Simulation summary

Task: estimate the DFT-r2SCAN result for the barium manganese iron oxide Ba<sub>3</sub>MnFe<sub>2</sub>O<sub>9</sub> [P6<sub>3</sub>mc].
Answer: formation energy -2.4 eV/atom

Q: What does DFT-PBE give for Sb2B4O9 [P1]?
A: The formation energy is -2.0 eV/atom.

Task: estimate the r2SCAN+U result for Cs<sub>2</sub>MnV<sub>2</sub>O<sub>6</sub>Cl<sub>2</sub> [Cmm2].
Answer: formation energy -2.3 eV/atom

Task: estimate the DFT-PBE result for spinel ZnMn<sub>2</sub>O<sub>4</sub>.
Answer: formation energy -1.6 eV/atom
Experiment gives ZnMn2O4 (I41/amd) a formation enthalpy of -1337 kJ/mol (hetaerolite, 298.15 K).